Simulation summary

At the LAK on r2SCAN geometries level, an O atom (bonded to 2 In, 1 Ga and 1 Zn; 2.82 Å from the defect) at an O vacancy holding one H (charge -1; as H on metal; the missing O was bonded to 2 In and 2 Zn; nearest metals Zn at 1.7 Å, Zn at 1.9 Å, In at 2.4 Å, Zn at 2.5 Å and Ga at 3.2 Å) in amorphous In-Ga-Zn oxide (In:Ga:Zn = 3:1:1) (remark: such values missed their lab check; a learned potential made the glass; it may ionize in a larger cell; metals trap two of the electrons, and in HSE06 such forms are almost never as stable as charge +1; includes a lasting rearrangement of the glass) shows an oxygen-17 quadrupolar coupling C_Q of -2.53 MHz.

According to PBEsol on HSE06 geometries, P on Si's site next to Ti on Hf's site in HfSiO4 [I41/amd] (charge -1, spin 1, about Cs symmetry, nucleus: Si with 4 O at 1.60 to 1.63 Å, 3.51 Å from the atom with the most spin) (remark: the isotropic part lacks core polarization) has a ²⁹Si Fermi contact term of -6.05 MHz and an anisotropic ²⁹Si hyperfine constant b (A∥ = a + 2b) of -0.26 MHz.

According to ωB97M-V/SMD//B3LYP-D4, the aqueous cleavage of the B-O bond of BF2-OSi(OH)3 (a cluster model of borosilicate glass) by F⁻ with NH4⁺ (3 additional explicit water molecules, 1 M preassociated etchant, associative pathway) (remark: this method missed its lab check) has an activation free energy at 25 °C (largest rise from the reactants or any earlier minimum, on or off the pathway) of 107.4 kJ mol⁻¹ and a lg(k/s⁻¹) per bond from Eyring theory at 25 °C and c(preassociated etchant) = 1 mol/L of -6.0.

At the r2SCAN+rVV10 level, a Ge atom occupying a S lattice site in stibnite Sb2S3 [Pnma, No. 62] (4c Wyckoff site, 3 Sb neighbors, mean distance 2.75 Å) shows a dNN(Ge–S) at q = +4 of 2.36 angstrom, an off-center distance of the Ge dopant, charge state +4 of 1.75 angstrom, a dNN(Ge–S) at q = +2 of 2.29 angstrom, an off-center distance of the Ge dopant, charge state +2 of 1.91 angstrom, a dNN(Ge–S) at q = 0 of 2.42 angstrom and an off-center distance of the Ge dopant, charge state 0 of 0.64 angstrom.

According to harmonic transition-state theory on optB88-vdW//rev-vdW-DF2, the reaction SiI2OC(CH3)(CHC(CH3)(O))* → SiIOC(CH3)(CHC(CH3)(O))* + I* on Sc/Si-terminated ScSi(010) (axes c < a < b) (remark: the same calculation in rev-vdW-DF2 missed its lab check on barriers; further bonds break past the saddle) has a log10 k_fwd (s⁻¹) at 200 °C of 11.4, a log10 k_fwd (s⁻¹) at 300 °C of 11.7, a log10 k_fwd (s⁻¹) at 400 °C of 11.8 and a log10 of the reverse rate constant in s⁻¹ at 300 °C, per site at unit coverages of 2.2.

At the PBEsol on HSE06 geometries level, C on O's site next to Y on Hf's site in HfZrO4 [Pc] (polar orthorhombic phase, Hf and Zr in alternate (001) planes, charge 0, spin 1/2, on the O site with 2 Hf and 2 Zr at a mean 2.19 Å, about C1 symmetry) (remark: this charge is never the stable one) shows a combined contribution of all carbon atoms to the net spin magnetisation of 0.60 electrons, a combined contribution of all hafnium atoms to the net spin magnetisation of 0.07 electrons, a combined contribution of all oxygen atoms to the net spin magnetisation of 0.27 electrons, a combined contribution of all yttrium atoms to the net spin magnetisation of 0.03 electrons and a combined contribution of all zirconium atoms to the net spin magnetisation of 0.03 electrons.

At the HISS level, an O vacancy with added F near the interface of nitrided SiO2 on the polar faces of 4H-SiC (0.6 Å deep in nitrided amorphous SiO2, counted from interface 2 (C face (000-1) of 4H-SiC)) (remark: one site in one model; shallow levels aren't counted; its depth differs with its charge) shows a thermodynamically stable charge state with EF at the 4H-SiC valence band maximum of 1 e and a q(EF = EC), 4H-SiC of -1 e.

At the r2SCAN+rVV10 level, a surface O atom (bonded to Ti, and to Ti of the adsorbate; level with the adsorbate-free surface's top heavy atom; one of 2 alike) beside the adsorbed product of the step (O)2TiCl2* + H2O → (O)2TiCl(OH)* + HCl (earlier: TiCl4 binds at O-H and loses Cl as HCl, then the grafted group loses Cl as HCl to another O-H) on TiO2(001) (anatase, hydroxylated, terminal OH at 4.7 nm⁻²) (adsorbed at a surface density of 0.78 × 10¹⁴ per cm²) (remark: the real surface's full reconstruction is left out; the product may have lower forms) shows an internuclear distance of the oxygen-titanium bond of 1.80 angstrom and a length of the O-Ti bond to the adsorbed species of 1.78 angstrom.

At the r2SCAN ΔSCF on r2SCAN+rVV10 geometries level, a Cl atom (bonded to 3 Co of the surface) of adsorbed atomic Cl on bare Co(0001) (coverage 1.19 per nm²) (remark: not checked against measurements) shows a ΔBE(Cl 2p3/2) vs. Cl bonded to H in HCl(g) (adsorbate-free surface work function Φ added) of -3.71 eV, a Cl 2p3/2 BE shift, initial-state part (adsorbate-free surface WF added, reference: Cl bonded to H in gas-phase HCl) of 0.64 eV and a Cl 2p3/2 BE shift due to final-state effects, referenced to Cl bound to H in HCl vapor (WF of the adsorbate-free surface added to the BE) of -4.35 eV.

According to CCSD(T)//ωB97X-D3(BJ), the protonolysis reaction SiH(CH3)3(g) + HBr(g) → SiHBr(CH3)2(g) + CH4(g) (remark: the same calculation in ωB97M-V missed its lab check on activation energies; its basis overbinds saddles with such heavy atoms, so the barrier is probably too low) has a H(TS) − H(separated reactants) at 298 K on the singlet (S = 0) surface of 145.7 kJ mol⁻¹.

At the r2SCAN+rVV10 level, polar o-HfO2 with 6.25% of the cations replaced by Sc and 1.56% of the O sites left vacant as compensation ((111)-oriented film at -3% biaxial strain, single Hf30Sc2O63 special quasirandom structure, lowest unconstrained polarization-switching path found for 32 formula units) shows a transition-state volume per cation of 32.42 Å3 and a theoretical band-gap energy (at the transition state) of 4.35 eV.

According to HSE06-D3(BJ)//r2SCAN+rVV10 with a ωB97M-V cluster correction, the reaction O-H* + SiH3(NiPr2) → O-SiH2(NiPr2)* + H2 (first ligand exchange) on amorphous SiO2 with 4.1 × 10¹⁴ OH groups/cm² (1.45 nm² supercell) (remark: r2SCAN+rVV10 missed its lab check on barriers; includes a rearrangement after desorption; one patch of a glass that a learned potential made) has an effective barrier with desorption included (largest climb from any state to a later one along the reaction path) of 1.74 eV.

According to r2SCAN+rVV10, a gain peak (mostly the Si-H stretch of SiH bonded to three Si) in the infrared difference spectrum (after less before, reacting groups only, field normal to the surface, 20 cm-1 line width) of the step H2O(g) → OH* + H* (at the two atoms of one dimer (bare Si and bare Ge)) on otherwise H-passivated Si(001)-(2×1) surface (cell area 2.4 nm²) (remark: the product may have lower forms) has a harmonic frequency ω of 2136 cm^-1.

At the r2SCAN+rVV10 level, the reaction B2H6(g) → BH3* + BH3(g) (dissociative adsorption; one BH3 stays on the Ge atom) at the two atoms of one dimer (bare Ge and bare Sn) on otherwise H-passivated Ge(001)-2×1 surface (2.56 nm² surface cell) (remark: not checked against measurements) shows a precursor-state adsorption energy before reaction (negative = bound) of -0.33 eV, a reaction energy with both reactants and products at infinite separation of 1.07 eV and an energy change from the separated reactants to the separated products, at the energetically preferred site found of 0.85 eV.

According to GGA-PBEsol, Al_Ru at the Σ5 (310)[001] STGB of CsCl-type RuAl (one antisite atom per 0.84 nm²) (remark: not checked against measurements) has a solute segregation energy to the energetically preferred site from a substitutional site in bulk RuAl (negative if bound) of -1.07 eV.

According to rev-vdW-DF2, an ordered monolayer of the phosphonic acid C8H19O3P (R-PO(OH)2 → RPO3H* + ½ H2, R = octyl) on unpassivated θ-TaN(0001), Ta-terminated (packing density 4.48 molecules/nm², 1 per supercell) (remark: this kind of calculation missed its lab check; such changes were mostly too negative) has a change in work function after coating (Δφ) of -3.46 eV.

According to r²SCAN, F-43m AlSb containing 5.4×10²⁰ cm⁻³ of Ge_Sb defects (3.12% of Sb sites) (periodic dopants (q = 0), undoped r2SCAN+rVV10 cell) (remark: not checked against measurements) has a Δ(EV − EF) due to SOC for the undoped host with rigid bands at the same hole concentration p of 0.132 eV.

According to HSE06 on r2SCAN geometries, an extra Ru atom in amorphous As2Se3 (charge +4, Fermi level at mid-gap, mean over cells' lowest sites) (remark: not checked against measurements; a learned potential made the glass; the guest binds to a flaw of the glass in some cells) has a dissolution energy with respect to a free Ru atom of -3.22 eV.

According to r2SCAN+rVV10, the polar Pca2₁ phase of ZrO2 with 6.25 cat.% V and N on 3.12% of anion sites (zero external stress, one special quasi-random Zr30V2O62N2 cell, domain-wall-free switching with interchange of the spacer and polar layers) has a mean anion displacement relative to the cations of 0.489 angstrom and an average dynamical charge per anion along the switching path of -1.96 e.

At the harmonic transition-state theory on r2SCAN+rVV10//rev-vdW-DF2 level, the reaction Al(C2H5)3* → Al(C2H5)2* + C2H5* on Al/Ir-terminated IrAl(110) precovered with 9.8 F per nm² (1.02 nm² cell) (remark: the same calculation in rev-vdW-DF2 missed its lab check on clean surfaces' barriers; the layer has a lower arrangement that the search missed; the saddle has no imaginary mode on a rigid slab; the surface itself rearranges; the search may have missed a lower arrangement of the layer; may include a further rebuilding of the surface; any barrier to entering the layer is left out; may be too fast, as any rise to the separated fragments isn't counted) shows a base-10 logarithm of the reaction probability per incident gas molecule at 300 °C, if not blocked by the layer of 0.0.

According to r²SCAN, Ag at an interstitial site in alpha-Al2O3 (global-minimum configuration found for each charge state) (remark: the same atoms are lower as another defect; not checked against measurements) has a (2+/+) level relative to the valence band maximum of 1.28 eV, a rate of change with pressure of ET − EV for the (+2/+1) level of -4 meV/GPa and a pressure dependence of the (+2/+1) level depth below EC, d(EC − ET)/dP of 54 meV/GPa.

At the r2SCAN+rVV10 level, initially bare W(110), after adsorbing 1.2 Br per nm² (0.85 nm² cell) shows a mean Bader charge of added Br bonded to 3 W of -0.54 e and a mean Br-W bond length for added Br bonded to 3 W of 2.684 angstrom.

At the r2SCAN+rVV10 level, the reaction PH3(g) → PH2* + H* (dissociative adsorption) at two neighbouring top atoms (bare Si and bare Si) on otherwise H-covered 4H-SiC(0001) (0.98 nm² cell) shows a Bader charge on the reacting P atom in the transition state of 1.30 e and a Bader charge on the reacting H atom in the transition state of -0.38 e.

At the r2SCAN+rVV10 level, Si DB with N_2O backbonding near the Si4O5N2/Si(001) interface (1.9 Å into the amorphous Si4O5N2 from interface 1, total charge 0, reaction: Si-Cl + H2O → Si-OH + HCl) (remark: one path at one site in one model; more than one step, with one saddle converged; not checked against measurements) shows an energy of the activated complex (ref. charge-neutral passivated site alone and free H2O) of 1.15 eV.